At the r²SCAN+rVV10 level, MoNbAlO7 (P-1) shows a formation energy per atom of -2.70 eV atom⁻¹.